Simulation summary

optB86b-vdW predicts that a bilayer of WSiGeN4 (N-Si-N-W-N-Ge-N from the bottom) midway between AbBcBbA BaAcAaB and AbBcBbA CbBaBbC stacking (sites lettered from the bottom, anions in capitals) (remark: not checked against measurements) has an E − E(AbBcBbA BaAcAaB) of 34.30 meV per unit cell, an interlayer separation measured between the facing planes of atoms of 3.025 Å and a dipole potential step (upper vacuum relative to lower vacuum) of -1006.3 mV.

rev-vdW-DF2 predicts that a bilayer of MoSiGeN4 (N-Ge-N-Mo-N-Si-N from the bottom) on WSi2N4 midway between AbBcBbA BaAcAaB and AbBcBbA CbBaBbC stacking (stacking listed bottom to top, anions in uppercase, layers strained to a common in-plane lattice constant) (remark: not checked against measurements) has an E − E(AbBcBbA BaAcAaB) of 29.79 meV per unit cell, an interlayer separation measured between the facing planes of atoms of 3.037 Å and a dipole potential step (upper vacuum relative to lower vacuum) of 573.2 mV.